DFT results

## rubidium silver cobalt chloride (Rb$_2$AgCoCl$_6$) in No. 225
r²SCAN results
calculated widest band gap in the vicinity of the Fermi level: 1.179 eV
calculated electronic gap between occupied and empty levels: 1.179 eV

## InHf$_4$GeN$_2$ in No. 187, neutral nitrogen vacancy, 32-site supercell
GGA-PBEsol results
density of states within about 0.4 eV of the Fermi energy: 0.443 states/eV per atom

## manganese nitride (Mn$_8$N) in No. 225
GGA-PBEsol results
remark: doubtful
magnetic moment: 0.03 Bohr magnetons per atom

## Sn2SSe3 in Pmn21, sheet, 1 layer
r2SCAN+D3(BJ) results
remark: doubtful
CBM depth below vacuum: 5.19 eV

## cesium potassium palladium hydride (CsKPdH$_2$) in No. 107
HSE results
formation energy per atom: -0.31 eV per atom

## Hf$_5$C$_3$Si$_2$ in No. 12, neutral silicon vacancy, 30-site supercell
GGA-PBEsol results
density of states within about 0.4 eV of the Fermi energy: 0.323 states/eV per atom

## strontium scandium oxide (Sr$_2$Sc$_2$O$_5$) in No. 12, (010) surface, 8.2-Å-thick slab
HSE results
calculated E$_g$: 4.08 eV

## sodium chromium selenide (NaCrSe$_2$) in No. 164, neutral interstitial selenium, 36-site supercell
DD-RSH-CAM results
calculated widest band gap in the vicinity of the Fermi level: 1.637 eV
calculated electronic gap between occupied and empty levels: 1.637 eV
total spin moment per cell: 27 μB
highest spin magnetic moment among all atomic sites: 3.213 μB

## CoPtIr2Ge2Si6 in Pm
r2SCAN+rVV10 results
calculated E$_g$: 0.00 eV

## intermetallic MnAu$_2$Al in No. 194, neutral aluminum on the manganese site, 32-atom supercell, referenced to the pure elements
HSE results
remark: doubtful: it includes the strain energy of another functional's geometry
E$_f$: 0.22 eV

## intermetallic Cu$_3$In(100) surface in No. 139, 5.7-Å-thick slab
MACE-MPA-0 (machine-learned potential) results
specific surface energy: 1.05 J m-2

## zirconium aluminum indium nitride (Zr$_{12}$AlIn$_5$N$_6$) in No. 189
PET-OMat-S (machine-learned potential) results
formation energy per atom: -1.12 eV per atom

## titanium vanadium germanide (TiV$_2$Ge$_2$) in No. 127
r²SCAN results
formation energy per atom: -0.43 eV per atom

## AuCsTeSe$_2$ in No. 15, neutral gold on the tellurium site, 30-site supercell
HSE results
calculated widest band gap in the vicinity of the Fermi level: 1.516 eV
calculated electronic gap between occupied and empty levels: 0.000 eV

## Zn$_4$Ir$_2$Ru$_2$Sc$_3$Mg in No. 8
SOGGA results
remark: doubtful: it includes the strain energy of another functional's geometry
formation energy per atom: -0.39 eV per atom

## niobium copper arsenide (Nb$_6$CuAs$_2$) in No. 189
MACE-MPA-0 (machine-learned potential) results
volume per atom: 16.5 Å³/atom

## intermetallic ScMn$_2$Ga$_4$ in No. 139
MACE-MPA-0 (machine-learned potential) results
volume per atom: 15.4 Å³/atom

## Zr$_6$HfC$_2$N$_5$ in No. 44, phosphorus atom occupying a nitrogen lattice site (site 4 of 5), site fraction 1/10
MS-PBEl results
remark: doubtful: it includes the strain energy of another functional's geometry
substitution energy E$_{sub}$: 2.54 eV

## cesium potassium molybdenum fluoride (Cs$_2$KMoF$_6$) in No. 225, neutral fluorine vacancy, 30-site supercell
r²SCAN results
total spin moment per cell: 10 μB
highest spin magnetic moment among all atomic sites: 2.213 μB

## wolframite-type NiMoO4 in P2/c, La substituting for Mo, 1 in 4
r²SCAN results
remark: not the ground state
unit-cell parameter a: 4.572 Å
lattice parameter b: 5.528 Å
unit cell dimension c: 5.175 Å
average distance from the impurity site to the 6 nearest atoms: 2.358 Å
relative change in volume per atom: 3.666 %

## W$_4$C$_3$Si in No. 194
LDA results
formation energy per atom: 0.14 eV per atom

## tin selenide (Sn$_2$Se$_3$) in No. 167, (10$\bar{1}$1) surface, 5.8-Å-thick slab
HSE results
remark: doubtful: this k-mesh is coarse for a metal
ionization energy: 5.48 eV

## Ca<sub>4</sub>FeMnNiC<sub>5</sub> in Cm
PET-OMat-S (machine-learned potential) results
remark: doubtful: the cell and its end members may not have kept one structure
alloy formation enthalpy from the C2/m parent compounds Ca$_4$FeNi$_2$C$_5$ and Ca$_4$FeMn$_2$C$_5$: -6.125 meV/atom

## La2GaSi3 in Fmmm
HSE results
formation energy per atom: -0.72 eV per atom